r2SCAN predicts that the (10-14) surface of HgCd2O3 (R-3m) has a surface energy σ of 0.5 J m⁻².

r2SCAN gives the (102) surface of Ga4Lu3Ni2 (Pnma) (without spin polarization) a surface energy σ of 1.4 J m⁻².

r2SCAN gives the (311) surface of ZnCr2O4 (Fd-3m) a surface energy σ of 2.0 J m⁻².

r2SCAN predicts that the (100) surface of OsRe (Pmma) has a surface energy σ of 3.0 J m⁻².

r2SCAN gives the (001) surface of B2HfTa (Pmmn) a surface energy σ of 2.0 J m⁻².

r2SCAN gives the (111) surface of Cd2O8Ti3 (C2/m) a surface energy σ of 1.0 J m⁻².

r2SCAN predicts that the (110) surface of GaPdZr4 (I422) has a surface energy σ of 1.8 J m⁻².

r2SCAN+rVV10 predicts that the (100) surface of BiSc3Te2 (Cmcm) has a surface energy σ of 0.9 J m⁻².

r2SCAN+rVV10 predicts that the (10-17) surface of Y2AsO (R-3m) has a surface energy σ of 0.9 J m⁻².

r2SCAN predicts that the (01-12) surface of Fe3Si2 (R-3m) has a surface energy σ of 1.9 J m⁻².

r2SCAN gives the (210) surface of Be12Ta (I4/mmm) a surface energy σ of 2.6 J m⁻².

r2SCAN+rVV10 gives the (11-22) surface of Ge3La5N (P63/mcm) a surface energy σ of 1.0 J m⁻².

r2SCAN gives the (110) surface of AgAl2CuTe4 (I-4) a surface energy σ of 0.3 J m⁻².

r2SCAN gives the (102) surface of Ga5PdTh (P4/mmm) a surface energy σ of 1.1 J m⁻².

r2SCAN+rVV10 gives the (213) surface of Ag2GaTe4Tl (I-4) (remark: may be polar) a surface energy σ of 0.4 J m⁻².

r2SCAN gives the (111) surface of Al3Zr5 (I4/mcm) a surface energy σ of 1.8 J m⁻².

r2SCAN+rVV10 gives the (10-11) surface of SeF6 (R-3) a surface energy σ of 0.1 J m⁻².

r2SCAN predicts that the (22-1) surface of HfMg16O32Ti7 (C2) has a surface energy σ of 1.2 J m⁻².

r2SCAN+rVV10 predicts that the (012) surface of BaSnS3 (Pnma) has a surface energy σ of 0.6 J m⁻².

r2SCAN gives the (100) surface of Ru6Sc5V (Cmmm) a surface energy σ of 2.1 J m⁻².

r2SCAN gives the (001) surface of Ca23Hf4NiO32 (Cmmm) a surface energy σ of 0.8 J m⁻².

r2SCAN gives the (110) surface of Ga7Ni3 (Im-3m) (without spin polarization) a surface energy σ of 1.3 J m⁻².

r2SCAN predicts that the (111) surface of Ag2CaIn (Fm-3m) has a surface energy σ of 0.8 J m⁻².

r2SCAN+U predicts that the (22-1) surface of clinopyroxene CaGe2NiO6 has a surface energy σ of 1.1 J m⁻².